{"compound": "bare beta-Ga2O3(010)", "system": "reaction Ga* + Al(C2H5)3(g) → [1 Al in Ga's place]* + Ga(C2H5)3(g) at a top Ga atom (originally bonded to 3 O), simulation cell with a 1.37 nm² cross-section parallel to the surface", "method": "ωB97M-V//r2SCAN+rVV10", "remark": "not checked against measurements; the surface is metastable, as it has a lower form", "reaction energy of the conversion [eV]": -2.39}
{"compound": "clean (0001) facet of α-Al2O3", "system": "reaction Al* + B(CH3)3(g) → [1 B in Al's place]* + Al(CH3)3(g) at a top Al atom (originally bonded to 3 O), simulation cell with a 1.37 nm² cross-section parallel to the surface", "method": "RPBE//r2SCAN+rVV10", "remark": "not checked against measurements", "reaction energy of the conversion [eV]": 0.37}
{"compound": "bare monoclinic ZrO2(-111)", "system": "reaction Zr* + 2 In(CH3)3(g) → [2 In in Zr's place, with 2 CH3 adsorbed]* + Zr(CH3)4(g) at a top Zr atom (originally bonded to 6 O), 1.33 nm² cell", "method": "HSE06-D3(BJ)//r2SCAN+rVV10", "remark": "not checked against measurements; a state may be metastable", "reaction energy of the conversion [eV]": 2.77}
{"compound": "clean CoO(100) surface", "system": "reaction Co* + BF3(g) → [1 B in Co's place, with 1 F adsorbed]* + CoF2(g) at a top Co atom (originally bonded to 5 O), simulation cell with a 1.42 nm² cross-section parallel to the surface", "method": "RPBE//r2SCAN+rVV10", "remark": "not checked against measurements; its electronic state is in doubt", "reaction energy of the conversion [eV]": 1.08}